First-principles data

Q: What does GGA-PBEsol give for the (110) face of ordered Hf0.8Zr0.2Co [P4/mmm] (4.4 Å film)?
A: The work function is 3.8 eV.

Q: What does GGA-PBEsol give for a neutral W-on-Ta antisite (site 2 of 3) in Ta5W3 [P4/mmm] (32-atom cell)?
A: The DOS within ~0.4 eV of EF is 0.845 states/eV per atom.